formula, space group, case, method, remark, result
orthorhombic AgBr3Cl3Cs2Cu, "Fmm2, No. 42", -, DFT (r2SCAN), -, formation energy -1.29 eV/atom
LaRhPdSbAs, -, "(100) film, about 9 Å thick (on the ordered crystal's own axes), with Ir for the outermost Rh", WC, -, work function 4.15 eV
Au5Al, P-62m, "(10-10) surface, 4.3 Å film", MACE-MPA-0 (machine-learned potential), -, surface energy 0.84 J/m2
monoclinic Mg2O8Si3 (110), "C2/m, No. 12", slab thickness = 9.4 Å, HISS, -, calculated smallest direct gap 7.270 eV
orthorhombic PtTa8, "Fmmm, No. 69", -, DFT-PBEsol, -, lowest optical phonon at the zone centre (negative if imaginary) 92.02 cm⁻¹
monoclinic As2W, "C2/m, No. 12", "point defect Ir_W, 1 of 12 replaced", DFT-PBEsol, -, substitution energy 0.47 eV
AgNi2AsO6, R3, "Pb substituting for Ag, 1 in 4", DFT-PBEsol, "doubtful: the moment doesn't fit the electron count, so bands are partly filled on this k-mesh", net spin moment of the cell 5.104 μB; largest spin moment on one atom 1.366 μB
monoclinic SbSe, "C2/m, No. 12", "nanosheet, layer count 1", r²SCAN+D3(BJ), doubtful, work function 4.67 eV
L12 Ir3Ti, "Pm-3m, No. 221", "point defect Ag_Ir, 1 of 24 replaced", DFT (r2SCAN), -, substitution energy 1.65 eV
orthorhombic NbReS2Te2 (110), "Imm2, No. 44", slab thickness = 5.1 Å, DFT (r2SCAN), doubtful: the gap is so narrow that the bands may be crossed or inverted, calculated smallest direct gap 0.173 eV
monoclinic Cl2SiSr3, "C2/m, No. 12", "point defect Se_Cl, 1 of 10 replaced", DFT (r2SCAN), -, substitution energy -0.09 eV
tetragonal Al3Ti2 (110), "P4/m, No. 83", slab thickness = 13.3 Å, DFT-PBEsol, -, density of states within about 0.2 eV of the Fermi level 0.837 states/eV per atom
Cs2TlVSe4, I-42m, "(100) surface, 12.7 Å film", DFT-PBEsol, -, surface energy 0.16 J/m2
FePd3, R-3m, "(11-20) surface, 8.2 Å film", MS-PBEl, -, density of states within about 0.2 eV of the Fermi level 0.847 states/eV per atom; spin polarisation near the Fermi level -44.32 %; largest spin moment on one atom 3.315 μB
Si2Sb2TeS5, P1, -, PBEsol+D3(BJ), -, hole mass (harmonic mean over directions) 0.789 m_e
tetragonal Au2SbY5, "I4/mcm, No. 140", "neutral point defect Y_i, 32-site supercell, all Δμ = 0 relative to the elemental phases", PET-OMAD-S (machine-learned potential), -, formation energy 2.97 eV